Task: estimate the DFT-HSE06 result for a Ge dangling bond (backed by two Ge and one O) with P in place of the Ge near the interface of HfO2 on Ge(001) (0.3 Å from the bottom HfO₂/Ge(001) interface (interface 2), on the Ge side) (remark: one site in one model; shallow levels aren't counted).
Answer: stable charge q for EV ≤ EF ≤ EC of Ge 0.00 e

Q: What does DFT-HSE06 give for a Ge dangling bond (backed by three O) with added F near the interface of nitrided GeO2 on Ge(001) (a-GeO₂ side of interface 1, d = 5.1 Å) (remark: one site in one model; shallow levels aren't counted; a lower structure may be missing)?
A: The stable charge q for EV ≤ EF ≤ EC of Ge is 0.00 e.